AMSET without the carriers' screening of phonons (r2SCAN's bands fitted to HSE06's, with spin-orbit coupling) gives AgSe (space group Pbca, #61) (temperature: 300, bands: hse06, carriers: holes, doping: 19) an AMSET-calculated hole mobility μh at 300 K of 19 cm² V⁻¹ s⁻¹, a hole mobility μh at 300 K along the second-highest-mobility axis (AMSET) of 19 cm² V⁻¹ s⁻¹, a polar optical phonon (POP) fraction of intrinsic hole scattering at 300 K of 93 %, an intrinsic hole–polar-phonon scattering rate at 300 K of 108.1 per ps, an AMSET-calculated mobility at 300 K for a hole concentration of 10¹⁹ cm⁻³ of 17 cm² V⁻¹ s⁻¹ and a σ (p = 10¹⁹ cm⁻³, 300 K, AMSET) of 27 S/cm.

AMSET without the carriers' screening of phonons (r2SCAN's bands fitted to HSE06's, with spin-orbit coupling) predicts that HgZnSeS (space group R3m, #160) has an AMSET-calculated hole mobility μh at 300 K of 25 cm² V⁻¹ s⁻¹, a p-type PF_max (AMSET, 300 K) of 6.5 μW/(cm K²), a p-type Seebeck coefficient S (10¹⁹ cm⁻³, 300 K, AMSET) of 309 μV/K, a figure of merit zT at 300 K and optimal hole doping, using an assumed value of κl of 0.16, a hole mobility μh at 300 K along the second-highest-mobility axis (AMSET) of 31 cm² V⁻¹ s⁻¹ and an intrinsic hole–polar-phonon scattering rate at 300 K of 97.2 per ps.

AMSET (r2SCAN's bands fitted to HSE06's, with spin-orbit coupling) gives BeGeN2 (space group P41212) an AMSET-calculated hole mobility μh at 300 K of 213 cm² V⁻¹ s⁻¹, a p-type PF_max (AMSET, 300 K) of 28.9 μW/(cm K²), a p-type Seebeck coefficient S (10¹⁹ cm⁻³, 300 K, AMSET) of 381 μV/K, a figure of merit zT at 300 K and optimal hole doping, using an assumed value of κl of 0.60, a hole mobility μh at 300 K along the second-highest-mobility axis (AMSET) of 278 cm² V⁻¹ s⁻¹ and an intrinsic hole–polar-phonon scattering rate at 300 K of 7.4 per ps.

AMSET without the carriers' screening of phonons (r2SCAN's bands fitted to HSE06's, with spin-orbit coupling) gives AgScSe2 (space group R-3m) (temperature: 300, bands: hse06, carriers: holes, doping: 19) an AMSET-calculated hole mobility μh at 300 K of 78 cm² V⁻¹ s⁻¹, a hole mobility μh at 300 K along the second-highest-mobility axis (AMSET) of 101 cm² V⁻¹ s⁻¹, a polar optical phonon (POP) fraction of intrinsic hole scattering at 300 K of 98 %, an intrinsic hole–polar-phonon scattering rate at 300 K of 69.5 per ps, an AMSET-calculated mobility at 300 K for a hole concentration of 10¹⁹ cm⁻³ of 58 cm² V⁻¹ s⁻¹ and a σ (p = 10¹⁹ cm⁻³, 300 K, AMSET) of 93 S/cm.

AMSET without the carriers' screening of phonons (r2SCAN's bands fitted to HSE06's, with spin-orbit coupling) predicts that SnGeTeS (space group R3m, #160) (temperature: 300, bands: hse06, carriers: holes, doping: 19) has an AMSET-calculated hole mobility μh at 300 K of 198 cm² V⁻¹ s⁻¹, a hole mobility μh at 300 K along the second-highest-mobility axis (AMSET) of 262 cm² V⁻¹ s⁻¹, a polar optical phonon (POP) fraction of intrinsic hole scattering at 300 K of 66 %, an intrinsic hole–polar-phonon scattering rate at 300 K of 25.1 per ps, an AMSET-calculated mobility at 300 K for a hole concentration of 10¹⁹ cm⁻³ of 170 cm² V⁻¹ s⁻¹ and a σ (p = 10¹⁹ cm⁻³, 300 K, AMSET) of 273 S/cm.

AMSET without the carriers' screening of phonons (r2SCAN's bands fitted to HSE06's, with spin-orbit coupling) gives Au3TaTe4 (space group P-43m, #215) (temperature: 300, bands: hse06, carriers: holes, doping: 19) an AMSET-calculated hole mobility μh at 300 K of 278 cm² V⁻¹ s⁻¹, a hole mobility μh at 300 K along the second-highest-mobility axis (AMSET) of 278 cm² V⁻¹ s⁻¹, a polar optical phonon (POP) fraction of intrinsic hole scattering at 300 K of 94 %, an intrinsic hole–polar-phonon scattering rate at 300 K of 17.3 per ps, an AMSET-calculated mobility at 300 K for a hole concentration of 10¹⁹ cm⁻³ of 168 cm² V⁻¹ s⁻¹ and a σ (p = 10¹⁹ cm⁻³, 300 K, AMSET) of 268 S/cm.

AMSET without the carriers' screening of phonons (r2SCAN's bands fitted to HSE06's, with spin-orbit coupling) gives SnGe2Si (space group I-42d, #122) an AMSET-calculated hole mobility μh at 300 K of 2030 cm² V⁻¹ s⁻¹, a p-type PF_max (AMSET, 300 K) of 37.2 μW/(cm K²), a p-type Seebeck coefficient S (10¹⁹ cm⁻³, 300 K, AMSET) of 241 μV/K, a figure of merit zT at 300 K and optimal hole doping, using an assumed value of κl of 0.77, a hole mobility μh at 300 K along the second-highest-mobility axis (AMSET) of 1970 cm² V⁻¹ s⁻¹ and an intrinsic hole–polar-phonon scattering rate at 300 K of 1.9 per ps.

AMSET (r2SCAN's bands fitted to HSE06's, with spin-orbit coupling) predicts that InGa5N6 (space group Pmc21, #26) (temperature: 300, bands: hse06, carriers: holes, doping: 19) has an AMSET-calculated hole mobility μh at 300 K of 57 cm² V⁻¹ s⁻¹, a hole mobility μh at 300 K along the second-highest-mobility axis (AMSET) of 60 cm² V⁻¹ s⁻¹, a polar optical phonon (POP) fraction of intrinsic hole scattering at 300 K of 73 %, an intrinsic hole–polar-phonon scattering rate at 300 K of 15.2 per ps, an AMSET-calculated mobility at 300 K for a hole concentration of 10¹⁹ cm⁻³ of 27 cm² V⁻¹ s⁻¹ and a σ (p = 10¹⁹ cm⁻³, 300 K, AMSET) of 43 S/cm.

AMSET without the carriers' screening of phonons (r2SCAN's bands fitted to HSE06's, with spin-orbit coupling) predicts that GaAl3Sb4 (space group P-43m) has an AMSET-calculated hole mobility μh at 300 K of 473 cm² V⁻¹ s⁻¹, a p-type PF_max (AMSET, 300 K) of 17.2 μW/(cm K²), a p-type Seebeck coefficient S (10¹⁹ cm⁻³, 300 K, AMSET) of 238 μV/K, a figure of merit zT at 300 K and optimal hole doping, using an assumed value of κl of 0.41, a hole mobility μh at 300 K along the second-highest-mobility axis (AMSET) of 473 cm² V⁻¹ s⁻¹ and an intrinsic hole–polar-phonon scattering rate at 300 K of 8.0 per ps.

As measured, BN (P63/mmc) has a hole mobility of 20 cm²/(V s) (hexagonal (h-BN)). AMSET (r2SCAN's bands fitted to HSE06's, with spin-orbit coupling) predicts that boron nitride (space group P63/mmc, #194) (temperature: 300, bands: hse06, carriers: holes, doping: 19) has an AMSET-calculated hole mobility μh at 300 K of 187 cm² V⁻¹ s⁻¹, a hole mobility μh at 300 K along the second-highest-mobility axis (AMSET) of 261 cm² V⁻¹ s⁻¹, an intrinsic hole–polar-phonon scattering rate at 300 K of 1.4 per ps, an AMSET-calculated mobility at 300 K for a hole concentration of 10¹⁹ cm⁻³ of 23 cm² V⁻¹ s⁻¹, a p-type Seebeck coefficient S (10¹⁹ cm⁻³, 300 K, AMSET) of 547 μV/K and a p-type PF_max (AMSET, 300 K) of 67.1 μW/(cm K²).